Computed values

1. hydroxylated monoclinic HfO2(-111), with 2.3 terminal OH and 2.3 bridging OH per nm², Hf atom (bonded to 4 Cl, and to 2 O of the surface) of intact adsorbed HfCl4, coverage 0.76 per nm²: HSE06 ΔSCF on r2SCAN+rVV10 geometries (remark: its lab check passed, but had no case like this; partly dissociated, with a bond stretched by over 18%; its calibration, in a metal, may not carry over; at best metastable, as a reacted form is lower; a bond of the surface opens; less sure for a transition metal in a compound) Hf 4f7/2 core-level binding energy (CLBE, from the surface's pre-adsorption vacuum level, aligned to one measured peak) 22.03 eV